compound, case, method, remark, result
atomic Br adsorbed on Si-terminated tetragonal MoSi2(112) precovered with 6.5 Br per nm², supercell area of 1.24 nm², optB88-vdW//rev-vdW-DF2, the same calculation in rev-vdW-DF2 missed its lab check on clean surfaces; the surface itself rearranges; the layer has a lower arrangement that the search missed, adsorption energy E_ads (negative = bound) -2.76 eV; ΔΔE_ads vs. clean surface (positive = weaker binding) 0.49 eV
SiH2Cl2 adsorbed on Si-terminated NbSi2(10-12) precovered with 7.8 CH3O per nm², 1.53 nm² cell, optB88-vdW//rev-vdW-DF2, the same calculation in rev-vdW-DF2 missed its lab check on clean surfaces; the surface itself rearranges; an adsorbed state may be short-lived; it may split as it lands, adsorption energy E_ads (negative = bound) -0.40 eV
CH3OH adsorbed on Mo(110) precovered with 3.6 PF3 per nm², 1.12 nm² cell, rev-vdW-DF2, this method missed its lab check on clean surfaces, adsorption energy E_ads (negative = bound) -1.20 eV; ΔΔE_ads vs. clean surface (positive = weaker binding) -0.36 eV
atomic iodine adsorbed on the Si-terminated (10-12) surface of TaSi2 with 9.2 preadsorbed chlorine atoms per nm², supercell area of 1.53 nm², optB88-vdW//rev-vdW-DF2, the same calculation in rev-vdW-DF2 missed its lab check on clean surfaces; the surface itself rearranges; the layer has a lower arrangement that the search missed; may include a further rebuilding of the surface; the layer is metastable, adsorption energy E_ads (negative = bound) -1.38 eV; ΔΔE_ads vs. clean surface (positive = weaker binding) 1.37 eV
adsorbed N2H4 on bare Pd(111), "undissociated, 0.95 molecules/nm²", vdW-DF2, the same calculation in r2SCAN+rVV10 missed its lab check, adsorption energy (negative if bound) -0.93 eV
"CO on fluorine-treated hexagonal La2O3(0001), F density 15.0 nm⁻²", "undissociated, 0.83 molecules/nm²", ωB97M-V//r2SCAN+rVV10, "not checked against measurements; one of several forms of this termination; the surface is metastable, as it has a lower form", adsorption energy (negative if bound) -0.34 eV
CHF3 adsorbed at the bare (001) face of monoclinic HfO2, "undissociated, 0.95 molecules/nm²", ωB97M-V//r2SCAN+rVV10, "not checked against measurements; the surface is metastable, as it has a lower form; a bond of the surface opens", adsorption energy (negative if bound) -0.72 eV
Ti(C6H6)2 adsorbate on the silicon-terminated (111) face of C54-structured TiSi2 already covered by 8.8 additional silicon atoms per square nanometer, supercell area of 1.82 nm², RPBE//rev-vdW-DF2, the same calculation in rev-vdW-DF2 missed its lab check on clean surfaces; the search may have missed a lower arrangement of the layer, adsorption energy E_ads (negative = bound) -0.53 eV; ΔΔE_ads vs. clean surface (positive = weaker binding) -0.77 eV
"Zr(NEtMe)4 adsorbed on Si(111), with one Cl on each top Si atom", "undissociated, 0.65 molecules/nm²", r2SCAN+rVV10, "not checked against measurements; the gap nearly closes, so it's sensitive to the cell and method", adsorption energy (negative if bound) -0.69 eV
Ru(tmm)(CO)3 adsorbed on Al-terminated RuAl(100) precovered with 5.0 C2H5 per nm², "1.61 nm² cell, tmm: trimethylenemethane", RPBE//rev-vdW-DF2, the same calculation in rev-vdW-DF2 missed its lab check on clean surfaces, adsorption energy E_ads (negative = bound) 0.20 eV
AlH(CH3)2 adsorbate on gamma-TiAl(110) (Al termination) precovered with I at 7.3 nm⁻², supercell area of 1.37 nm², r2SCAN+rVV10//rev-vdW-DF2, the same calculation in rev-vdW-DF2 missed its lab check on clean surfaces; the surface itself rearranges; the layer rearranges into a lower form than its reference; an adsorbed state may be short-lived; the layer has a lower arrangement that the search missed; the search may have missed a lower arrangement of the layer; may include a further rebuilding of the surface; the slab's lower magnetic state isn't used, adsorption energy E_ads (negative = bound) -1.14 eV
AlH(CH3)2 adsorbed on Al-terminated θ-CuAl2(001) precovered with 3.8 (Cp) per nm², supercell area of 1.83 nm², rev-vdW-DF2, this method missed its lab check on clean surfaces; the surface itself rearranges; an adsorbed state may be short-lived; the search may have missed a lower arrangement of the layer, adsorption energy E_ads (negative = bound) -0.82 eV